DFT results

We ran r²SCANh on trigonal SrMg7Zn16N16 (P-3m1, trigonal) and found that its magnetic moment is 0.00 μB/atom.

We ran a fit to the RPA's screening (on r²SCAN's bands) on triclinic V2W8Mo2O35 (P-1, triclinic) and found that its inverse range of the screening is 1.27 Å⁻¹.

We ran rev-vdW-DF2 on the (100) surface of BiSn5Se6 (P-1) and found that its work function is 4.34 eV.

When Mg2VO3 (Immm) is calculated with r2SCAN meta-GGA, the shear modulus is 126 GPa and the Young's modulus is 305 GPa.